Ba₂Zn₂PAsO in Cm, No. 8, mercury replacing zinc (site 2 of 2), 1 in every 8 substituted by hybrid DFT (HSE06) (remark: doubtful: it includes the strain energy of another functional's geometry) → ΔE_sub 1.24 eV
Pt₂CuAl in P4/mmm, No. 123, silver replacing aluminum, 1 in every 8 substituted by PET-OMat-S (machine-learned potential) → ΔE_sub 2.41 eV
pyrite-type platinum pernitride, rhodium replacing platinum, 1 in every 16 substituted by DFT-PBEsol (remark: doubtful) → ΔE_sub -0.02 eV
ordered K₀.₄Li₀.₆I in C2/m, No. 12, magnesium replacing lithium (4-fold site), 1 in every 9 substituted by DFT-PBEsol → ΔE_sub 2.33 eV
Ge6Si3C in I-4m2, Sn substituting for C, 1 in 5 by DFT (LDA) (remark: doubtful: it includes the strain energy of another functional's geometry) → ΔE_sub -3.18 eV
AsP₃, lead replacing arsenic in a sheet, 1 in every 12 substituted by hybrid DFT (HSE06) (remark: doubtful) → ΔE_sub 1.34 eV
Zr₅Pb₃Sb in P6₃/mcm, No. 193, magnesium replacing lead, 1 in every 12 substituted by DFT (LDA) (remark: doubtful: it includes the strain energy of another functional's geometry) → ΔE_sub 1.60 eV
Hf₄TiC₂N₃ in Immm, No. 71, sulfur replacing carbon, 1 in every 6 substituted by SOGGA (remark: doubtful: it includes the strain energy of another functional's geometry) → ΔE_sub 0.61 eV
Ir₃Rh in P4/mmm, No. 123, nickel replacing iridium (next to 12 Ir), 1 in every 24 substituted by hybrid DFT (HSE06) → ΔE_sub 0.48 eV
AgAsO₃ in R3̄, No. 148, lithium replacing silver, 1 in every 8 substituted by r2SCAN+rVV10 → ΔE_sub -3.25 eV
Cu2ZnSnSe4 in I-42m, Pd substituting for Sn, 1 in 4 by DFT (r2SCAN) → ΔE_sub 1.37 eV
Hf5Ge3 in P63/mcm, W substituting for Ge, 1 in 12 by r2SCAN+SOC (remark: doubtful: it includes the strain energy of another functional's geometry) → ΔE_sub 2.85 eV
HfZr₃C₂N₂ in Pmm2, No. 25, molybdenum replacing zirconium (site 3 of 3), 1 in every 12 substituted by MACE-MPA-0 (machine-learned potential) → ΔE_sub 2.04 eV
2H-WTe2 in P63/mmc, Pt substituting for W, 1 in 8 by r2SCAN+rVV10 → ΔE_sub 1.22 eV
La₃Zn₂Ga in P4/mmm, No. 123, silver replacing zinc, 1 in every 8 substituted by vdW-DF (remark: doubtful: it includes the strain energy of another functional's geometry) → ΔE_sub 0.16 eV
CoNi₇Si₂Ge₂ in Pm, No. 6, aluminum replacing nickel (next to 1 Co, 1 Ge, 7 Ni and 4 Si), 1 in every 14 substituted by optB88-vdW (remark: doubtful: it includes the strain energy of another functional's geometry) → ΔE_sub 0.68 eV
L21-TiNi₂Al, lead replacing aluminum, 1 in every 8 substituted by DFT (LDA) (remark: doubtful: it includes the strain energy of another functional's geometry) → ΔE_sub 1.91 eV
pyrite-type lead(IV) oxide, tin replacing lead, 1 in every 16 substituted by AM05 (remark: doubtful: it includes the strain energy of another functional's geometry) → ΔE_sub -2.30 eV
HfRh4Zn2Al in P4/mmm, Cd substituting for Al, 1 in 4 by PET-OMat-S (machine-learned potential) → ΔE_sub 2.16 eV
Y₃Ag₃Ga₈ in C2/m, No. 12, titanium replacing yttrium (17-fold site), 1 in every 6 substituted by DFT (r2SCAN) (remark: doubtful) → ΔE_sub 2.06 eV
Hf2CSb in R-3m, Si substituting for Sb, 1 in 7 by r2SCAN+SOC (remark: doubtful: it includes the strain energy of another functional's geometry) → ΔE_sub 0.33 eV
TiTaPtAl₃ in Amm2, No. 38, iridium replacing platinum, 1 in every 6 substituted by DFT-PBEsol → ΔE_sub 0.64 eV
Ni₆Zn₂N in P4/mmm, No. 123, magnesium replacing zinc, 1 in every 8 substituted by DFT-PBEsol → ΔE_sub 0.00 eV
gupeiite (triiron silicide), iridium replacing silicon, 1 in every 8 substituted by r2SCAN-L (remark: doubtful: it includes the strain energy of another functional's geometry) → ΔE_sub 1.12 eV